1. monoclinic Cr2TiTe4 in No. 12: r2SCAN+rVV10 rms displacement along one axis at 0 K (Cr) 0.045 Å, rms displacement along one axis at 0 K (Ti) 0.047 Å, rms displacement along one axis at 0 K (Te) 0.037 Å
2. tetragonal In2Se3 in No. 109: r2SCAN+rVV10 rms displacement along one axis at 0 K (In) 0.046 Å, rms displacement along one axis at 0 K (Se) 0.053 Å
3. monoclinic Li4Sr3Si2N6 in No. 12: r²SCAN rms displacement along one axis at 0 K (Li) 0.080 Å, rms displacement along one axis at 0 K (Sr) 0.043 Å, rms displacement along one axis at 0 K (Si) 0.041 Å, rms displacement along one axis at 0 K (N) 0.056 Å
4. orthorhombic PdS2: r2SCAN+rVV10 rms displacement along one axis at 0 K (Pd) 0.040 Å, rms displacement along one axis at 0 K (S) 0.050 Å